Calculated properties

La3Ni(100) (Pnma), 3.5-Å-thick slab by DFT (r2SCAN) → mean distance to the nearest neighbour 2.657 Å, distance between the film's outermost nuclei 3.347 Å, shortest distance between two atoms 2.411 Å
Na2TlAs(010) (P2_1/m), 6.8-Å-thick slab by hybrid DFT (HSE06) → mean distance to the nearest neighbour 2.901 Å, distance between the film's outermost nuclei 5.042 Å, shortest distance between two atoms 2.796 Å
Ta2MoO6(001) (P4_2/mnm), 4.3-Å-thick slab by DFT (r2SCAN) → mean distance to the nearest neighbour 1.957 Å, distance between the film's outermost nuclei 2.646 Å, shortest distance between two atoms 1.954 Å
LaAuO3(100) (P2_1/m), 11.4-Å-thick slab by hybrid DFT (HSE06) → mean distance to the nearest neighbour 2.058 Å, distance between the film's outermost nuclei 9.935 Å, shortest distance between two atoms 1.966 Å
V2S3(10-11) (R-3c), 9.3-Å-thick slab by DFT-PBEsol → mean distance to the nearest neighbour 2.240 Å, distance between the film's outermost nuclei 10.09 Å, shortest distance between two atoms 2.134 Å
ZrRu2Si2, (100)-cut slab, thickness: approx. 8 Å, indexing: ordered cell, substitution: Co for outermost Ru by DFT-PBEsol → mean distance to the nearest neighbour 2.365 Å, height between the outermost atoms 6.128 Å, distance from a replaced site to the nearest atom of the rest of the film 2.208 Å
V4WRu(100) (Cmmm), 6.3-Å-thick slab by DFT (r2SCAN) → mean distance to the nearest neighbour 2.556 Å, distance between the film's outermost nuclei 4.229 Å, shortest distance between two atoms 2.516 Å
CdSbO2Cl(110) (P2_1/m), 9.9-Å-thick slab by hybrid DFT (HSE06) → mean distance to the nearest neighbour 2.159 Å, distance between the film's outermost nuclei 9.070 Å, shortest distance between two atoms 1.951 Å
BaSn2O3(001) (Imma), 5.1-Å-thick slab by DFT (r2SCAN) → mean distance to the nearest neighbour 2.176 Å, distance between the film's outermost nuclei 3.363 Å, shortest distance between two atoms 2.029 Å
Ti2ZrMoSe8 (C2/m), two-dimensional structure, number of layers: 1 by r2SCAN+rVV10 → mean distance to the nearest neighbour 2.568 Å, height between the outermost atoms 3.164 Å, lattice constant a 6.192 Å, lattice constant b 7.163 Å
ScTiIr(010) (Pnma), 8.6-Å-thick slab by DFT (r2SCAN) → mean distance to the nearest neighbour 2.528 Å, distance between the film's outermost nuclei 6.501 Å, shortest distance between two atoms 2.393 Å
WMoS2Se2 (Pmc2_1), two-dimensional structure, 2 monolayers by r2SCAN+D3(BJ) → mean distance to the nearest neighbour 2.442 Å, height between the outermost atoms 9.868 Å, mean spacing of the layers 6.443 Å
Tl4ZrTe4(110) (C2/m), 8.1-Å-thick slab by hybrid DFT (HSE06) → mean distance to the nearest neighbour 2.944 Å, distance between the film's outermost nuclei 6.998 Å, shortest distance between two atoms 2.747 Å
SrCuO2 (Cmcm), (100) surface, 7.2 Å film by DFT (r2SCAN) → mean distance to the nearest neighbour 1.999 Å, distance between the film's outermost nuclei 5.340 Å, shortest distance between two atoms 1.859 Å
TaNi7As2(100) (I4/mmm), 3.7-Å-thick slab by DFT (r2SCAN) → mean distance to the nearest neighbour 2.314 Å, distance between the film's outermost nuclei 1.935 Å, shortest distance between two atoms 2.238 Å
Sn6SSe5(010) (C2/m), 6.3-Å-thick slab by DFT (r2SCAN) → mean distance to the nearest neighbour 2.862 Å, distance between the film's outermost nuclei 3.939 Å, shortest distance between two atoms 2.813 Å
Sc2Hf2N3 (C2/m), (001) surface, 10.8 Å film by DFT (r2SCAN) → mean distance to the nearest neighbour 2.189 Å, distance between the film's outermost nuclei 9.304 Å, shortest distance between two atoms 2.175 Å
ScIBr (P2_1/m), two-dimensional structure, 3 monolayers by r2SCAN+D3(BJ) → mean distance to the nearest neighbour 2.790 Å, height between the outermost atoms 17.68 Å, mean spacing of the layers 6.964 Å
TiNb2Mo4Al(10-10) (R-3m), 6.5-Å-thick slab by DFT (r2SCAN) → mean distance to the nearest neighbour 2.595 Å, distance between the film's outermost nuclei 5.249 Å, shortest distance between two atoms 2.449 Å
RhCo8(100) (I4/mmm), 7.5-Å-thick slab by DFT-PBEsol → mean distance to the nearest neighbour 2.376 Å, distance between the film's outermost nuclei 6.002 Å, shortest distance between two atoms 2.324 Å
Hf2CoGe2(100) (P4/mbm), 6.2-Å-thick slab by DFT (r2SCAN) → mean distance to the nearest neighbour 2.490 Å, distance between the film's outermost nuclei 5.515 Å, shortest distance between two atoms 2.337 Å
LaYPS(11-20) (R3m), 10.1-Å-thick slab by DFT (r2SCAN) → mean distance to the nearest neighbour 2.777 Å, distance between the film's outermost nuclei 8.277 Å, shortest distance between two atoms 2.643 Å
Na2HfI6 (R-3), two-dimensional structure, number of layers: 1 by HSE06+D3 → mean distance to the nearest neighbour 2.926 Å, height between the outermost atoms 3.382 Å, lattice constant a 7.693 Å
TaCo (Cmcm), (010) surface, 4.1 Å film by DFT (r2SCAN) → mean distance to the nearest neighbour 2.385 Å, distance between the film's outermost nuclei 2.909 Å, shortest distance between two atoms 2.327 Å
NaGeBiTe3(11-20) (P3m1), 10.8-Å-thick slab by hybrid DFT (HSE06) → mean distance to the nearest neighbour 2.876 Å, distance between the film's outermost nuclei 8.950 Å, shortest distance between two atoms 2.627 Å
Ru2CoAg(11-20) (P3m1), 4.0-Å-thick slab by DFT-PBEsol → mean distance to the nearest neighbour 2.439 Å, distance between the film's outermost nuclei 2.924 Å, shortest distance between two atoms 2.180 Å
HfZr3NbN5(110) (I4mm), 6.8-Å-thick slab by DFT (r2SCAN) → mean distance to the nearest neighbour 2.187 Å, distance between the film's outermost nuclei 4.767 Å, shortest distance between two atoms 2.014 Å
AgCuF6(11-20) (R-3), 10.5-Å-thick slab by DFT-PBEsol → mean distance to the nearest neighbour 1.855 Å, distance between the film's outermost nuclei 10.51 Å, shortest distance between two atoms 1.727 Å
InAlAsSb (Pmn21), (100) surface, 10.8 Å film by hybrid DFT (HSE06) → mean distance to the nearest neighbour 2.540 Å, distance between the film's outermost nuclei 9.179 Å, shortest distance between two atoms 2.398 Å
Ta3NbC(110) (C2/m), 6.3-Å-thick slab by DFT (r2SCAN) → mean distance to the nearest neighbour 2.304 Å, distance between the film's outermost nuclei 5.255 Å, shortest distance between two atoms 2.022 Å
SrScIn(100) (P4/nmm), 4.9-Å-thick slab by DFT (r2SCAN) → mean distance to the nearest neighbour 2.991 Å, distance between the film's outermost nuclei 2.815 Å, shortest distance between two atoms 2.859 Å
Sc2InAlN4(110) (P4mm), 4.5-Å-thick slab by hybrid DFT (HSE06) → mean distance to the nearest neighbour 2.058 Å, distance between the film's outermost nuclei 2.452 Å, shortest distance between two atoms 1.933 Å